DFT results

B3LYP-D4/C-PCM gives the wet chemical oxidation of the In-As bond in InAs (cluster model In(OH)2(H2O)-AsH2) by aqueous H2O2 (1 mol L⁻¹ etchant, stepwise oxidation mechanism, no extra explicit waters) (remark: this method missed its lab check; B3LYP-D4 and ωB97M-V disagree, so the saddle may be misplaced; the metal has fewer neighbors than in many solids, so may react far more easily than its film; the metal may hold too few waters; ωB97M-V's barriers on metals are below measured ones) a Gibbs free energy increase at 25 °C between the two points that define the ωB97M-V barrier of 83.5 kJ mol⁻¹.
B3LYP-D4/C-PCM gives the combined attack of HF and H3O⁺ on a Ga(OH)2(H2O)-NHGa(OH)2(H2O) cluster representing GaN with Ga–N bond rupture in aqueous medium (3 extra explicit H2O, [preassociated etchant] = 1 M, via initial coordination of the entering group to the metal) (remark: this method missed its lab check; rough, as its top isn't a saddle; the metal has fewer neighbors than in many solids, so may react far more easily than its film; the metal may hold too few waters; ωB97M-V's barriers on metals are below measured ones; forms with a further bridge, which can be much lower, were left out) a Gibbs free energy increase at 25 °C between the two points that define the ωB97M-V barrier of 67.6 kJ mol⁻¹.
B3LYP-D4/C-PCM predicts that the aqueous oxidation of the Si-H bond of Si-H on the dimer of a nine-atom cage cut from Si(100) and capped with H (a cluster model of silicon) by H2SO5 (one-step oxidation mechanism, with 3 additional explicit waters, etchant as a preformed complex at 1 M) (remark: this method missed its lab check; B3LYP-D4 and ωB97M-V disagree, so the saddle may be misplaced) has a Gibbs free energy increase at 25 °C between the two points that define the ωB97M-V barrier of 97.7 kJ mol⁻¹.
B3LYP-D4/C-PCM gives the aqueous cleavage of the In-O bond of In(OH)2(H2O)-OGa(OH)2(H2O) (a cluster model of an oxide of In, Ga, Zn or Sn, such as IGZO or ITO) by H3PO4 (1 M etchant, 3 more waters treated explicitly, bond from the metal to the incoming group forms first) (remark: this method missed its lab check; the metal has fewer neighbors than in many solids, so may react far more easily than its film; the metal may hold too few waters; ωB97M-V's barriers on metals are below measured ones; forms with a further bridge, which can be much lower, were left out) a Gibbs free energy increase at 25 °C between the two points that define the ωB97M-V barrier of 51.9 kJ mol⁻¹.
B3LYP-D4/C-PCM gives the aqueous cleavage of the Si-O bond of Si(NH2)2(OH)-OSiH3 (a cluster model of silicon oxynitride) by H2F3⁻ (3 further explicit waters, etchant at 1 mol/L, associative path) (remark: this method missed its lab check; probably overstates the barrier, as another protonated group would leave first) a Gibbs free energy increase at 25 °C between the two points that define the ωB97M-V barrier of 90.1 kJ mol⁻¹.
B3LYP-D4/C-PCM predicts that oxidation of the Si-Si bond of SiF3-SiH3 (Si cluster model) by H2O2(aq) with F⁻(aq) (multi-step oxidation pathway, 3 extra explicit waters, 1 mol L⁻¹ pre-associated etchant) (remark: this method missed its lab check) has a Gibbs free energy increase at 25 °C between the two points that define the ωB97M-V barrier of 46.1 kJ mol⁻¹.
B3LYP-D4/C-PCM predicts that Si–Si bond rupture in aqueous medium with HF as the etching species (silicon represented by the cluster Si(OH)3–SiH2F) (microsolvated by 3 extra waters, 1 mol/L etchant, associative route) (remark: this method missed its lab check) has a Gibbs free energy increase at 25 °C between the two points that define the ωB97M-V barrier of 87.1 kJ mol⁻¹.
B3LYP-D4/C-PCM gives the aqueous-phase hydrolysis of the Si-O linkage by H3O⁺ in the Si(OH)3-OSiH3 cluster representing SiO2 (microsolvated by 4 extra waters, 1 mol/L etchant, associative route) (remark: this method missed its lab check; probably too high, as the hydronium must stay beside the bond) a Gibbs free energy increase at 25 °C between the two points that define the ωB97M-V barrier of 91.9 kJ mol⁻¹.
B3LYP-D4/C-PCM predicts that the aqueous cleavage of the Si-Br bond of Si(SiH3)3-Br (a cluster model of silicon after a halogen's etch) by HF (3 further explicit waters, etchant at 1 mol/L, associative path) (remark: this method missed its lab check) has a Gibbs free energy increase at 25 °C between the two points that define the ωB97M-V barrier of 40.6 kJ mol⁻¹.
B3LYP-D4/C-PCM predicts that the aqueous cleavage of the Si-H bond of Si(OSiH3)3-H (a cluster model of silicon's native oxide) by water (helped by ethylenediamine) (3 further explicit waters, etchant at 1 mol/L, associative path) (remark: this method missed its lab check) has a Gibbs free energy increase at 25 °C between the two points that define the ωB97M-V barrier of 62.3 kJ mol⁻¹.
B3LYP-D4/C-PCM predicts that the aqueous cleavage of the Si-Si bond of SiF3-SiH(SiH3)2 (a cluster model of silicon) by HF2⁻ (3 further explicit waters, etchant at 1 mol/L, associative path) (remark: this method missed its lab check) has a Gibbs free energy increase at 25 °C between the two points that define the ωB97M-V barrier of 67.6 kJ mol⁻¹.
B3LYP-D4/C-PCM gives the oxidative attack of aqueous H2O2 on the Si–C bond of the Si(OH)F2-CH3 cluster used to model a low-κ organosilicate (stepwise oxidation mechanism, 3 additional explicit waters, etchant concentration 1 mol/L) (remark: this method missed its lab check) a Gibbs free energy increase at 25 °C between the two points that define the ωB97M-V barrier of 125.8 kJ mol⁻¹.
B3LYP-D4/C-PCM gives HF2⁻-mediated Zr–O bond scission in the ZrO2 model cluster Zr(OH)3-OZr(OH)3 in water (1 M etchant, 3 more waters treated explicitly, bond from the metal to the incoming group forms first) (remark: this method missed its lab check; the metal has fewer neighbors than in many solids, so may react far more easily than its film; the metal may hold too few waters; ωB97M-V's barriers on metals are below measured ones; forms with a further bridge, which can be much lower, were left out) a Gibbs free energy increase at 25 °C between the two points that define the ωB97M-V barrier of 53.1 kJ mol⁻¹.
B3LYP-D4/C-PCM predicts that H3PO4-mediated Si–O bond hydrolysis in SiH(GeH3)2–OH (SiGe cluster model) in water (microsolvated by 3 extra waters, 1 mol/L etchant, associative route) (remark: this method missed its lab check) has a Gibbs free energy increase at 25 °C between the two points that define the ωB97M-V barrier of 63.9 kJ mol⁻¹.
B3LYP-D4/C-PCM predicts that the Si-C bond of SiF3-CH2NH2 cleaved by water in aqueous solution (a cluster model of an as-made or plasma-treated low-k film) (associative mechanism, in pure water, 3 extra water molecules treated explicitly) (remark: this method missed its lab check) has a Gibbs free energy increase at 25 °C between the two points that define the ωB97M-V barrier of 151.1 kJ mol⁻¹.
B3LYP-D4/C-PCM predicts that the oxidation of the Si–H bond in the silicon cluster model Si(SiH3)3–H by HO2⁻ in aqueous solution (1 mol L⁻¹ etchant, stepwise oxidation mechanism, no extra explicit waters) (remark: this method missed its lab check; B3LYP-D4 and ωB97M-V disagree, so the saddle may be misplaced; with so few waters the barrier may be far off) has a Gibbs free energy increase at 25 °C between the two points that define the ωB97M-V barrier of 42.9 kJ mol⁻¹.